Calculated properties

Sr/Zr co-doped CaTiO3 perovskite (6 Sr replacing Ca and 6 Zr replacing Ti per 8 f.u.), SG P1, 1 SQS cell, unstressed, pc axes a ≤ b ≤ c by PBEsol on r2SCAN+rVV10 geometries (remark: not checked against measurements) → avg. O Born effective charge (BEC, aa component) -2.85 e, mean oxygen dynamical effective charge along the b axis -2.84 e, mean oxygen Born dynamical charge along c -2.78 e
anatase-phase TiO2/GeO2 superlattice with (100) interfaces, 3 and 1 cation planes in turn, stress-free, space group Pmma, the ideal anatase cell's axes by PBEsol on r2SCAN+rVV10 geometries (remark: not checked against measurements) → avg. O Born effective charge (BEC, aa component) -2.88 e, mean oxygen dynamical effective charge along the b axis -2.95 e, mean oxygen Born dynamical charge along c -2.61 e
NaTaO3 with the perovskite structure, (110)-oriented film under 0% biaxial strain, space group P-1, pseudocubic setting with a ≤ b by PBEsol on r2SCAN+rVV10 geometries (remark: not checked against measurements) → avg. O Born effective charge (BEC, aa component) -3.12 e, mean oxygen dynamical effective charge along the b axis -3.14 e, mean oxygen Born dynamical charge along c -3.13 e
LaLuO3 with the perovskite structure, (111) film at 0% biaxial strain, space group Pnma, pseudocubic axes a ≤ b ≤ c by PBEsol on r2SCAN+rVV10 geometries (remark: not checked against measurements) → avg. O Born effective charge (BEC, aa component) -2.71 e, mean oxygen dynamical effective charge along the b axis -2.71 e, mean oxygen Born dynamical charge along c -2.54 e